Calculated properties

Sr single atom + V_S(top) + V_S(bottom), nearest pair, in free-standing 1T-PtS$_{2}$ monolayer
functional: RPBE on r2SCAN+rVV10 geometries
remark: not checked against measurements; the empty opening is metastable
barrier to pass through the sheet from where it lands: 2.55 eV

one F atom on a suspended h-BN monolayer with an SW defect, the relaxed defect's two sides differ, and one is called the upper
functional: rev-vdW-DF2 on r2SCAN+rVV10 geometries
remark: r2SCAN+rVV10 missed the one such barrier measured; bonds of the sheet break open; the atom heals the defect; partly strain, at r2SCAN+rVV10's lattice constant
barrier to pass through the sheet from where it lands (from above): 3.45 eV
barrier to pass through the sheet from where it lands (from below): 3.45 eV
energy relative to the free atom (at the transition state for passing through): -0.07 eV
energy relative to ½ F2 (at the transition state for passing through): 1.11 eV
energy relative to an adatom on the pristine sheet (at the transition state for passing through): 2.01 eV

single Cl atom on free-standing 1H-MoS$_{2}$ (monolayer), O_S substitutional defect on the upper face
functional: r2SCAN+rVV10
remark: r2SCAN+rVV10 missed the one such barrier measured; bonds of the sheet break open; new bonds form within the sheet; the atom probably desorbs more easily than it passes
barrier to pass through the sheet from where it lands (from above): 7.26 eV
barrier to pass through the sheet from where it lands (from below): 7.25 eV

one Zn atom on free-standing monolayer 1H-MoSe2 with O in place of one Se of the upper face
functional: RPBE on r2SCAN+rVV10 geometries
remark: not checked against measurements
barrier to pass through the sheet from where it lands (from above): 4.07 eV
barrier to pass through the sheet from where it lands (from below): 4.14 eV

Zr single atom + V_Se(top) + V_Se(bottom), nearest pair, in free-standing 1T-PtSe$_{2}$ monolayer
functional: HSE06+rVV10 on r2SCAN+rVV10 geometries
remark: not checked against measurements; may not be converged; assumes that the spin changes freely; leaving the opening costs more
barrier to pass through the sheet from where it lands: 0.95 eV

one Se atom on free-standing monolayer h-BN with a single B vacancy whose 3 rim atoms are replaced by O
functional: rev-vdW-DF2 on r2SCAN+rVV10 geometries
remark: r2SCAN+rVV10 missed the one such barrier measured; bonds of the sheet break open; the atom probably desorbs more easily than it passes; partly strain, at r2SCAN+rVV10's lattice constant
barrier to pass through the sheet from where it lands: 3.31 eV

Re/1H-NbS$_{2}$ monolayer with one upper-face S monovacancy (one Re atom, no substrate)
functional: RPBE on rev-vdW-DF2 geometries
remark: not checked against measurements; a trap on the path costs more to leave; from below, a trap on the path costs more to leave
barrier to pass through the sheet from where it lands (from above): 1.49 eV
barrier to pass through the sheet from where it lands (from below): 1.01 eV

one F atom on free-standing graphene with a six-atom hole (one ring)
functional: r2SCAN+rVV10
remark: r2SCAN+rVV10 missed the one such barrier measured; the atom falls into the opening, which then holds it; leaving the opening costs more
barrier to pass through the sheet from where it lands: 0.00 eV

one Nb adatom on free-standing monolayer 1H-MoS$_{2}$ carrying a columnar O double substitution of S
functional: HSE06+rVV10 on r2SCAN+rVV10 geometries
remark: not checked against measurements; a trap on the path costs more to leave
barrier to pass through the sheet from where it lands: 1.60 eV

one Ta atom on free-standing pristine monolayer 1H-MoS2, at 2% biaxial tension
functional: RPBE on r2SCAN+rVV10 geometries
remark: not checked against measurements; a trap on the path costs more to leave
barrier to pass through the sheet from where it lands: 0.78 eV

atomic phosphorus (one atom) on free-standing pristine ML 1H-WSe$_{2}$
functional: RPBE-D3(0) on r2SCAN+rVV10 geometries
remark: r2SCAN+rVV10 missed the one such barrier measured; bonds of the sheet break open; a trap on the path costs more to leave; the atom probably desorbs more easily than it passes; partly strain, at r2SCAN+rVV10's lattice constant
barrier to pass through the sheet from where it lands: 1.91 eV

one Li atom on free-standing pristine monolayer 1H-WSe$_{2}$, at 2% biaxial tension
functional: rev-vdW-DF2 on r2SCAN+rVV10 geometries
remark: not checked against measurements
barrier to pass through the sheet from where it lands: 2.79 eV

Nb single atom + V_S(top) + V_S(bottom), nearest pair, in free-standing 1T-ZrS$_{2}$ monolayer
functional: rev-vdW-DF2 on r2SCAN+rVV10 geometries
remark: not checked against measurements; the empty opening is metastable
barrier to pass through the sheet from where it lands: 1.75 eV

isolated Sr atom on defective free-standing ML GaS (one V_S, upper face)
functional: HSE06+rVV10 on r2SCAN+rVV10 geometries
remark: not checked against measurements
barrier to pass through the sheet from where it lands (from above): 2.25 eV
barrier to pass through the sheet from where it lands (from below): 2.03 eV

Ca single atom + V_Se(top) + V_Se(bottom), nearest pair, in free-standing 1T-PtSe$_{2}$ monolayer
functional: HSE06+rVV10 on r2SCAN+rVV10 geometries
remark: not checked against measurements; leaving the opening costs more
barrier to pass through the sheet from where it lands: 1.24 eV

one Sr adatom on free-standing monolayer 1H-MoS$_{2}$ carrying a columnar O double substitution of S
functional: r2SCAN+rVV10
remark: not checked against measurements; may not be converged; assumes that the spin changes freely
barrier to pass through the sheet from where it lands: 7.36 eV

individual Fe atom on free-standing graphene with a pore-6 defect (six atoms of one ring removed), its 6 edge atoms each decorated with a single H
functional: r2SCAN+rVV10
remark: not checked against measurements; the top is a crossing of two electronic states; assumes that the spin changes freely
barrier to pass through the sheet from where it lands: 1.01 eV

one Cs atom on free-standing monolayer GaS with one S vacancy in the upper face
functional: rev-vdW-DF2 on r2SCAN+rVV10 geometries
remark: not checked against measurements
barrier to pass through the sheet from where it lands (from above): 4.71 eV
barrier to pass through the sheet from where it lands (from below): 4.73 eV

one Br atom on free-standing graphene with an O-substituted divacancy (4 rim atoms replaced)
functional: r2SCAN+rVV10
remark: r2SCAN+rVV10 missed the one such barrier measured; bonds of the sheet break open; the atom probably desorbs more easily than it passes
barrier to pass through the sheet from where it lands: 3.31 eV

atomic carbon (one atom) on free-standing pristine ML 1H-MoS$_{2}$
functional: HSE06-D3(BJ) on r2SCAN+rVV10 geometries
remark: r2SCAN+rVV10 missed the one such barrier measured; bonds of the sheet break open; a trap on the path costs more to leave; only between two bound sites, not for getting free; partly strain, at r2SCAN+rVV10's lattice constant
barrier to pass through the sheet from where it lands: 0.70 eV

one Nb atom on free-standing monolayer 1H-MoTe2 with one Mo vacancy
functional: RPBE on r2SCAN+rVV10 geometries
remark: not checked against measurements; a trap on the path costs more to leave; leaving the opening costs more
barrier to pass through the sheet from where it lands: 0.43 eV

lone zirconium adatom on suspended monolayer 1H-WS$_{2}$ with one W vacancy and its entire first S coordination shell of six atoms also vacant
functional: RPBE on r2SCAN+rVV10 geometries
remark: not checked against measurements; the empty opening is metastable; leaving the opening costs more
barrier to pass through the sheet from where it lands: 0.30 eV

Cs single atom + V_S(top) + V_S(bottom), nearest pair, in free-standing 1T-TiS$_{2}$ monolayer
functional: rev-vdW-DF2 on r2SCAN+rVV10 geometries
remark: not checked against measurements; the empty opening is metastable; assumes that the spin changes freely
barrier to pass through the sheet from where it lands: 3.10 eV

one F atom interacting with a free-standing 1H-WS$_{2}$ monolayer containing one V_S on its top face
functional: HSE06-D3(BJ) on r2SCAN+rVV10 geometries
remark: r2SCAN+rVV10 missed the one such barrier measured; bonds of the sheet break open; the atom probably desorbs more easily than it passes; partly strain, at r2SCAN+rVV10's lattice constant
barrier to pass through the sheet from where it lands (from above): 6.42 eV
barrier to pass through the sheet from where it lands (from below): 3.95 eV